Calculated properties

Formula; Symmetry; Method; Hole mobility along the highest-mobility axis (full matrix elements) [cm² V⁻¹ s⁻¹]; Magnitude of the Seebeck coefficient at a hole concentration of 10¹⁸ cm⁻³ in that model [uV/K]; Hole DOS effective mass from the HSE06 band structure [m0]; μ(m*_DOS/m0)^(3/2) for electrons [cm² V⁻¹ s⁻¹]; Weighted hole mobility μ(m*_DOS/me)^(3/2) [cm² V⁻¹ s⁻¹]; μ_amb [cm² V⁻¹ s⁻¹]
Be2Ge2As3P; C2; PBEsol, with HSE06's band energies; 1300; 330; 0.37; 170; 190; 605